First-principles data

HSE06 hybrid DFT gives the Al2 Cu1 Ga1 Ir2 Ti3 (010) surface [Amm2] (t_film = 12.4 Å) (remark: doubtful: it includes the strain energy of another functional's geometry) a surface energy of 2.58 J/m².
r2SCAN meta-GGA predicts that the C1 Mn2 Sc2 Si2 (100) surface [I4/mmm] (t_film = 5.7 Å) has a surface energy of 1.60 J/m².
HISS gives the Ge6 Ni6 Y1 (10-11) surface [P6/mmm] (t_film = 3.8 Å) (remark: doubtful: it includes the strain energy of another functional's geometry) a surface energy of 1.53 J/m².
PET-MAD-S 1.6 (machine-learned potential) predicts that the Hf4 Rh5 Sc1 (101) surface [P4/mmm] (t_film = 6.3 Å) has a surface energy of 2.31 J/m².
PET-OMAD-S (machine-learned potential) gives the Ba1 Mg2 Sn2 (100) surface [P4/nmm] (t_film = 4.9 Å) a surface energy of 0.64 J/m².
r2SCAN meta-GGA predicts that the Ni1 Pd2 Sn4 (10-11) surface [R-3m] (t_film = 14.4 Å) has a surface energy of 0.83 J/m².
vdW-DF2 gives the La3 Ni1 Pt2 Sn2 Zn1 (110) surface [Amm2] (t_film = 7.8 Å) (remark: doubtful: it includes the strain energy of another functional's geometry) a surface energy of 1.01 J/m².
SOGGA gives the Cu1 Sr2 (010) surface [Pnma] (t_film = 8.6 Å) (remark: doubtful: it includes the strain energy of another functional's geometry) a surface energy of 0.61 J/m².
HSE12 predicts that the (010) surface of PtNiZn3 [C2/c] (13.6 Å film) (remark: doubtful: it includes the strain energy of another functional's geometry) has a surface energy of 0.92 J/m².
GGA-PBEsol gives the Cu1 Zr8 (001) surface [I4/mmm] (t_film = 8.4 Å) a surface energy of 1.58 J/m².
HISS predicts that the Ag2 Au5 In3 (001) surface [C2/c] (t_film = 7.7 Å) (remark: doubtful: it includes the strain energy of another functional's geometry) has a surface energy of 0.80 J/m².
PET-OMAD-S (machine-learned potential) predicts that the H2 S1 Se1 Y2 (11-20) surface [P-3m1] (t_film = 3.8 Å) has a surface energy of 0.92 J/m².
N12 gives the I5 Na4 Rb1 (100) surface [C2/m] (t_film = 13.4 Å) (remark: doubtful: it includes the strain energy of another functional's geometry) a surface energy of 0.12 J/m².
SevenNet-0 (machine-learned potential) predicts that the As1 Au1 Sn1 (11-20) surface [P3m1] (t_film = 5.9 Å) has a surface energy of 0.25 J/m².
DFT-LDA predicts that the Bi1 La1 Y1 (100) surface [P4/nmm] (t_film = 4.6 Å) (remark: doubtful: it includes the strain energy of another functional's geometry) has a surface energy of 1.05 J/m².
HSE06 hybrid DFT gives the Ag1 Al1 (001) surface [Fd-3m] (t_film = 4.0 Å) (remark: doubtful: it includes the strain energy of another functional's geometry) a surface energy of 1.00 J/m².